Crystal, Space group, Case, Method, "Calculated direct gap Eg,dir [eV]", lab value
ordered ZnSe0.5Te0.5, R3m, "ε_[0001] = -2%, uniaxial", PBE0@PBE, 2.155, "unstrained ZnSe0.5Te0.5 (alloy, F-43m): band gap = 2.3 eV"
AsTaO4, Pmn21, -, PBEsol, 2.168, -
ordered GaSe0.5S0.5, -, "2D sheet, biaxial strain ε∥ = +1%", vdW-DF-cx, 1.894, -
Mg2CdCaSe4, Cm, -, HSE06@PBE, 2.804, -